{"compound": "orthorhombic InBr (indium monobromide)", "space_group": "Cmcm, no. 63", "system": "S_Br defect, 1 in 12", "method": "DFT (PBE)", "remark": "doubtful", "substitution energy [eV]": 1.41}
{"compound": "triclinic InGa2Al3As6", "space_group": "P1, no. 1", "system": "Sb_As defect (site 4 of 6), 1 in 12", "method": "DFT (PBE)", "substitution energy [eV]": 0.59}
{"compound": "trigonal MoReS3Se", "space_group": "P3m1, no. 156", "system": "As_Se defect, 1 in 4", "method": "r2SCAN+D3(BJ)-ATM+SOC", "remark": "doubtful: it includes the strain energy of another functional's geometry", "substitution energy [eV]": -0.44}
{"compound": "Mo5Si3", "space_group": "P63/mcm", "system": "Cr substituting for Mo (15-fold site), 1 in 20", "method": "PET-OMat-S (machine-learned potential)", "substitution energy [eV]": 0.53}
{"compound": "orthorhombic Ti2NbMoAl12", "space_group": "Pmmm, no. 47", "system": "Ge_Al defect (site 5 of 6), 1 in 24", "method": "PET-OMat-S (machine-learned potential)", "substitution energy [eV]": 0.14}
{"compound": "NbWCSi", "space_group": "Pmm2", "system": "As substituting for Si, 1 in 8", "method": "DFT (PBE)", "remark": "doubtful: it includes the strain energy of another functional's geometry", "substitution energy [eV]": 0.10}
{"compound": "orthorhombic AgTaS3", "space_group": "Cmcm, no. 63", "system": "P_S defect (4-fold site), 1 in 18", "method": "AM05", "remark": "doubtful: it includes the strain energy of another functional's geometry", "substitution energy [eV]": 1.38}
{"compound": "trigonal NbWS2Se2", "space_group": "P3m1, no. 156", "system": "Sb_Se defect (next to 3 Nb), 1 in 8", "method": "DFT-LDA", "remark": "doubtful: it includes the strain energy of another functional's geometry", "substitution energy [eV]": 1.46}
{"compound": "monoclinic Pb6S3SeTe2", "space_group": "P2/m, no. 10", "system": "Ag_Pb defect (next to 4 S and 2 Te), 1 in 12", "method": "MACE-MPA-0 (machine-learned potential)", "substitution energy [eV]": 0.81}
{"compound": "tetragonal GeSe2 (germanium(IV) selenide)", "space_group": "I-42d, no. 122", "system": "P_Se defect, 1 in 16", "method": "RPBE", "remark": "doubtful: it includes the strain energy of another functional's geometry", "substitution energy [eV]": 1.49}
{"compound": "RhPtO4", "space_group": "Cmmm", "system": "In substituting for Rh, 1 in 4", "method": "DFT (PBEsol)", "remark": "doubtful", "substitution energy [eV]": -1.12}
{"compound": "GeAsSe", "system": "Al_Ge defect (site 2 of 2) in a sheet, 1 in 8", "method": "r2SCAN+D3(BJ)", "remark": "doubtful: it includes the strain energy of another functional's geometry", "substitution energy [eV]": -0.01}
{"compound": "rhombohedral InGaZnO4 (indium gallium zinc oxide)", "space_group": "R3m, no. 160", "system": "Ge_Ga defect, 1 in 4", "method": "DFT (PBEsol)", "substitution energy [eV]": 1.55}
{"compound": "Zr3Ge3N8", "space_group": "C2", "system": "Al substituting for Ge (site 2 of 2), 1 in 6", "method": "PET-OMat-S (machine-learned potential)", "substitution energy [eV]": -1.68}
{"compound": "monoclinic Cd6SSe5", "space_group": "Cm, no. 8", "system": "Te_Se defect (site 4 of 5), 1 in 15", "method": "MS2", "remark": "doubtful: it includes the strain energy of another functional's geometry", "substitution energy [eV]": 0.46}
{"compound": "RbMnSb", "space_group": "P4/nmm", "system": "Mg substituting for Mn, under -1.5% of biaxial strain in the (001) plane (on the ordered crystal's own axes), 1 in 8", "method": "BLYP", "remark": "doubtful: it includes the strain energy of another functional's geometry", "substitution energy [eV]": -0.76}